Sr3Zn3In2 (space group Cmcm) by r2SCAN -> ħω_p 3.05 eV, r.m.s. Fermi speed 4.27 ×10⁵ m/s, interconnect figure of merit ρλ 24.6 ×10⁻¹⁶ Ω m², lowest free-carrier plasma energy 2.26 eV, maximum plasma energy ħω_p 4.04 eV, resistivity scaling figure of merit ρλ for the best axis 13.5 ×10⁻¹⁶ Ω m²
tetragonal LaPd4Se2 (space group P42/mnm) by r2SCAN -> ħω_p 2.52 eV, r.m.s. Fermi speed 2.95 ×10⁵ m/s, interconnect figure of merit ρλ 24.6 ×10⁻¹⁶ Ω m², lowest free-carrier plasma energy 1.76 eV, maximum plasma energy ħω_p 3.58 eV, resistivity scaling figure of merit ρλ for the best axis 13.3 ×10⁻¹⁶ Ω m²
tetragonal BaIr2GeB (space group I4mm) by r2SCAN -> ħω_p 2.91 eV, r.m.s. Fermi speed 3.38 ×10⁵ m/s, interconnect figure of merit ρλ 21.3 ×10⁻¹⁶ Ω m², lowest free-carrier plasma energy 2.41 eV, maximum plasma energy ħω_p 3.71 eV, resistivity scaling figure of merit ρλ for the best axis 13.7 ×10⁻¹⁶ Ω m²
rhombohedral Y8PtP3Te4 (space group R-3m) by r²SCAN+rVV10 -> ħω_p 1.94 eV, r.m.s. Fermi speed 2.82 ×10⁵ m/s, interconnect figure of merit ρλ 40.6 ×10⁻¹⁶ Ω m², lowest free-carrier plasma energy 1.93 eV, maximum plasma energy ħω_p 1.97 eV, resistivity scaling figure of merit ρλ for the best axis 38.9 ×10⁻¹⁶ Ω m²
tetragonal MnPd4Au4 (space group I4/mmm) by r2SCAN -> ħω_p 5.97 eV, r.m.s. Fermi speed 8.07 ×10⁵ m/s, interconnect figure of merit ρλ 11.7 ×10⁻¹⁶ Ω m², lowest free-carrier plasma energy 5.60 eV, maximum plasma energy ħω_p 6.15 eV, resistivity scaling figure of merit ρλ for the best axis 11.2 ×10⁻¹⁶ Ω m²
tetragonal CaAl4 (space group I4/mmm) by r2SCAN -> ħω_p 4.45 eV, r.m.s. Fermi speed 7.61 ×10⁵ m/s, interconnect figure of merit ρλ 20.6 ×10⁻¹⁶ Ω m², lowest free-carrier plasma energy 2.84 eV, maximum plasma energy ħω_p 5.06 eV, resistivity scaling figure of merit ρλ for the best axis 16.7 ×10⁻¹⁶ Ω m²
cubic Pd3Al7 (space group Im-3m) by r2SCAN -> ħω_p 4.55 eV, r.m.s. Fermi speed 7.10 ×10⁵ m/s, interconnect figure of merit ρλ 18.3 ×10⁻¹⁶ Ω m²
tetragonal NiPdZn2 (space group P4/mmm) by r2SCAN -> ħω_p 6.52 eV, r.m.s. Fermi speed 9.36 ×10⁵ m/s, interconnect figure of merit ρλ 11.2 ×10⁻¹⁶ Ω m², lowest free-carrier plasma energy 5.52 eV, maximum plasma energy ħω_p 8.15 eV, resistivity scaling figure of merit ρλ for the best axis 7.14 ×10⁻¹⁶ Ω m²
tetragonal Ti5Co4Rh (space group P4/mmm) by r2SCAN -> ħω_p 3.30 eV, r.m.s. Fermi speed 3.14 ×10⁵ m/s, interconnect figure of merit ρλ 15.0 ×10⁻¹⁶ Ω m², lowest free-carrier plasma energy 1.53 eV, maximum plasma energy ħω_p 3.89 eV, resistivity scaling figure of merit ρλ for the best axis 10.9 ×10⁻¹⁶ Ω m²
hexagonal Ca2Pt9Ga6 (space group P6/mmm) by r2SCAN -> ħω_p 5.68 eV, r.m.s. Fermi speed 8.43 ×10⁵ m/s, interconnect figure of merit ρλ 14.2 ×10⁻¹⁶ Ω m², lowest free-carrier plasma energy 3.58 eV, maximum plasma energy ħω_p 8.43 eV, resistivity scaling figure of merit ρλ for the best axis 7.30 ×10⁻¹⁶ Ω m²
orthorhombic YRhCu (space group Cmcm) by r2SCAN -> ħω_p 4.52 eV, r.m.s. Fermi speed 5.66 ×10⁵ m/s, interconnect figure of merit ρλ 14.7 ×10⁻¹⁶ Ω m², lowest free-carrier plasma energy 4.03 eV, maximum plasma energy ħω_p 4.89 eV, resistivity scaling figure of merit ρλ for the best axis 12.6 ×10⁻¹⁶ Ω m²
tau-boride Ni21Sn2B6 by r2SCAN -> ħω_p 2.92 eV, r.m.s. Fermi speed 2.48 ×10⁵ m/s, interconnect figure of merit ρλ 15.9 ×10⁻¹⁶ Ω m², transport spin polarization Pt 7 %
tetragonal Zr2AuZn (space group P4/mmm) by r2SCAN -> ħω_p 4.96 eV, r.m.s. Fermi speed 4.53 ×10⁵ m/s, interconnect figure of merit ρλ 10.1 ×10⁻¹⁶ Ω m², lowest free-carrier plasma energy 4.55 eV, maximum plasma energy ħω_p 5.16 eV, resistivity scaling figure of merit ρλ for the best axis 9.19 ×10⁻¹⁶ Ω m²
tetragonal Ca2Rh4Sb3As (space group P-4m2) by r2SCAN -> ħω_p 3.50 eV, r.m.s. Fermi speed 4.15 ×10⁵ m/s, interconnect figure of merit ρλ 17.7 ×10⁻¹⁶ Ω m², lowest free-carrier plasma energy 1.57 eV, maximum plasma energy ħω_p 4.14 eV, resistivity scaling figure of merit ρλ for the best axis 12.8 ×10⁻¹⁶ Ω m²
hexagonal YTi3 (space group P63/mmc) by r2SCAN -> ħω_p 2.16 eV, r.m.s. Fermi speed 2.01 ×10⁵ m/s, interconnect figure of merit ρλ 23.1 ×10⁻¹⁶ Ω m², lowest free-carrier plasma energy 1.96 eV, maximum plasma energy ħω_p 2.25 eV, resistivity scaling figure of merit ρλ for the best axis 21.9 ×10⁻¹⁶ Ω m²
monoclinic Mg5In6 (space group C2/m) by r2SCAN -> ħω_p 6.62 eV, r.m.s. Fermi speed 10.2 ×10⁵ m/s, interconnect figure of merit ρλ 12.3 ×10⁻¹⁶ Ω m², lowest free-carrier plasma energy 5.76 eV, maximum plasma energy ħω_p 7.32 eV, resistivity scaling figure of merit ρλ for the best axis 10.4 ×10⁻¹⁶ Ω m²
monoclinic BaSr2Ag2 (space group P21/m) by r2SCAN -> ħω_p 2.66 eV, r.m.s. Fermi speed 3.83 ×10⁵ m/s, interconnect figure of merit ρλ 28.9 ×10⁻¹⁶ Ω m², lowest free-carrier plasma energy 2.35 eV, maximum plasma energy ħω_p 3.00 eV, resistivity scaling figure of merit ρλ for the best axis 23.1 ×10⁻¹⁶ Ω m²
La2Ru2Si (space group C2/c) by r2SCAN -> ħω_p 2.48 eV, r.m.s. Fermi speed 2.90 ×10⁵ m/s, interconnect figure of merit ρλ 25.5 ×10⁻¹⁶ Ω m², lowest free-carrier plasma energy 1.89 eV, maximum plasma energy ħω_p 2.90 eV, resistivity scaling figure of merit ρλ for the best axis 19.8 ×10⁻¹⁶ Ω m²
monoclinic EuGa2O(BO3)2 (space group C2) by r2SCAN -> ħω_p 0.47 eV, r.m.s. Fermi speed 1.27 ×10⁵ m/s, interconnect figure of merit ρλ 584 ×10⁻¹⁶ Ω m², lowest free-carrier plasma energy 0.46 eV, maximum plasma energy ħω_p 0.48 eV, resistivity scaling figure of merit ρλ for the best axis 570 ×10⁻¹⁶ Ω m²
ScCoGa4 (space group Cmcm) by r2SCAN -> ħω_p 4.41 eV, r.m.s. Fermi speed 5.94 ×10⁵ m/s, interconnect figure of merit ρλ 15.9 ×10⁻¹⁶ Ω m², lowest free-carrier plasma energy 2.98 eV, maximum plasma energy ħω_p 5.38 eV, resistivity scaling figure of merit ρλ for the best axis 10.3 ×10⁻¹⁶ Ω m²
tetragonal CaCoRhB2 (space group I-4m2) by r2SCAN -> ħω_p 2.10 eV, r.m.s. Fermi speed 4.08 ×10⁵ m/s, interconnect figure of merit ρλ 48.9 ×10⁻¹⁶ Ω m², lowest free-carrier plasma energy 1.66 eV, maximum plasma energy ħω_p 2.29 eV, resistivity scaling figure of merit ρλ for the best axis 42.4 ×10⁻¹⁶ Ω m²
BaMgAgBi2 (space group I-4m2) by r²SCAN+rVV10 -> ħω_p 3.34 eV, r.m.s. Fermi speed 5.79 ×10⁵ m/s, interconnect figure of merit ρλ 27.3 ×10⁻¹⁶ Ω m², lowest free-carrier plasma energy 2.83 eV, maximum plasma energy ħω_p 4.18 eV, resistivity scaling figure of merit ρλ for the best axis 19.6 ×10⁻¹⁶ Ω m²
orthorhombic Sc3PtO (space group Cmcm) by r2SCAN -> ħω_p 2.40 eV, r.m.s. Fermi speed 2.28 ×10⁵ m/s, interconnect figure of merit ρλ 21.2 ×10⁻¹⁶ Ω m², lowest free-carrier plasma energy 1.69 eV, maximum plasma energy ħω_p 3.09 eV, resistivity scaling figure of merit ρλ for the best axis 13.2 ×10⁻¹⁶ Ω m²
Nb4GaC2N (space group P-6m2) by r2SCAN -> ħω_p 4.69 eV, r.m.s. Fermi speed 4.91 ×10⁵ m/s, interconnect figure of merit ρλ 12.0 ×10⁻¹⁶ Ω m², lowest free-carrier plasma energy 3.09 eV, maximum plasma energy ħω_p 5.32 eV, resistivity scaling figure of merit ρλ for the best axis 9.67 ×10⁻¹⁶ Ω m²
rhombohedral Hf2Co3Ni (space group R-3m) by r2SCAN -> ħω_p 3.40 eV, r.m.s. Fermi speed 2.92 ×10⁵ m/s, interconnect figure of merit ρλ 13.5 ×10⁻¹⁶ Ω m², lowest free-carrier plasma energy 3.36 eV, maximum plasma energy ħω_p 3.42 eV, resistivity scaling figure of merit ρλ for the best axis 13.2 ×10⁻¹⁶ Ω m²
trigonal HfTi4Se10 (space group P-3m1) by r²SCAN+rVV10 -> ħω_p 0.97 eV, r.m.s. Fermi speed 2.76 ×10⁵ m/s, interconnect figure of merit ρλ 170 ×10⁻¹⁶ Ω m², lowest free-carrier plasma energy 0.29 eV, maximum plasma energy ħω_p 1.17 eV, resistivity scaling figure of merit ρλ for the best axis 120 ×10⁻¹⁶ Ω m²
orthorhombic Nd2Pd3Ge5 (space group Ibam) by r2SCAN -> ħω_p 3.18 eV, r.m.s. Fermi speed 4.81 ×10⁵ m/s, interconnect figure of merit ρλ 26.3 ×10⁻¹⁶ Ω m², lowest free-carrier plasma energy 2.46 eV, maximum plasma energy ħω_p 3.59 eV, resistivity scaling figure of merit ρλ for the best axis 21.6 ×10⁻¹⁶ Ω m²
orthorhombic Rh6AuIn5 (space group Cmmm) by r2SCAN -> ħω_p 4.03 eV, r.m.s. Fermi speed 7.39 ×10⁵ m/s, interconnect figure of merit ρλ 23.7 ×10⁻¹⁶ Ω m², lowest free-carrier plasma energy 3.99 eV, maximum plasma energy ħω_p 4.09 eV, resistivity scaling figure of merit ρλ for the best axis 21.9 ×10⁻¹⁶ Ω m²
monoclinic La4Pd5Pt2 (space group P2/m) by r2SCAN -> ħω_p 2.81 eV, r.m.s. Fermi speed 3.52 ×10⁵ m/s, interconnect figure of merit ρλ 25.1 ×10⁻¹⁶ Ω m², lowest free-carrier plasma energy 2.62 eV, maximum plasma energy ħω_p 3.16 eV, resistivity scaling figure of merit ρλ for the best axis 20.9 ×10⁻¹⁶ Ω m²
tetragonal Y2ScP2 (space group P4/mbm) by r2SCAN -> ħω_p 2.85 eV, r.m.s. Fermi speed 2.94 ×10⁵ m/s, interconnect figure of merit ρλ 19.0 ×10⁻¹⁶ Ω m², lowest free-carrier plasma energy 2.79 eV, maximum plasma energy ħω_p 2.98 eV, resistivity scaling figure of merit ρλ for the best axis 15.8 ×10⁻¹⁶ Ω m²
monoclinic YCuSi3 (space group P2/m) by r2SCAN -> ħω_p 3.14 eV, r.m.s. Fermi speed 6.31 ×10⁵ m/s, interconnect figure of merit ρλ 33.8 ×10⁻¹⁶ Ω m², lowest free-carrier plasma energy 1.97 eV, maximum plasma energy ħω_p 3.81 eV, resistivity scaling figure of merit ρλ for the best axis 23.8 ×10⁻¹⁶ Ω m²
rhombohedral Pt6ZnGa8 (space group R-3) by r2SCAN -> ħω_p 5.25 eV, r.m.s. Fermi speed 8.87 ×10⁵ m/s, interconnect figure of merit ρλ 16.8 ×10⁻¹⁶ Ω m², lowest free-carrier plasma energy 4.40 eV, maximum plasma energy ħω_p 5.63 eV, resistivity scaling figure of merit ρλ for the best axis 15.1 ×10⁻¹⁶ Ω m²